PbSn5Te6(010) surface in C2/m, 13.4 Å thick layer; HSE06; calculated Eg 0.79 eV
Al4Cu(11-20) surface in R-3m, 11.2 Å thick layer; HSE06; calculated Eg 0.00 eV
CoGa2 in Fddd; PBEsol; calculated Eg 0.00 eV
ZrTe2 (zirconium(IV) telluride) in C2/m, (100) surface, 9.5 Å thick layer; PBEsol; calculated Eg 0.00 eV
InSb (indium monoantimonide); LDA; calculated Eg 0.00 eV [experiment: band gap 0.17 eV (ZnS type, 298 K)]
B2Ga2InSb5(11-20) surface in R3m, 4.1 Å thick layer; HSE06; calculated Eg 1.64 eV
BrIO2Y2 in P4mm, nanosheet, layer count 2; HSE12; calculated Eg 4.80 eV
As4Ga6PSb in P1; HSE06; calculated Eg 0.80 eV
Al3BaZn(100) surface in I-4m2, 11.2 Å thick layer; r2SCAN+SOC; calculated Eg 0.00 eV
Cd2Mg2S3Se in Pmmm; PBEsol; calculated Eg 0.00 eV
HgMg3Se2Te2 in Amm2; HSE06; calculated Eg 1.67 eV
F6NaRe(001) surface in Fm-3m, 12.6 Å thick layer; LDA; calculated Eg 0.00 eV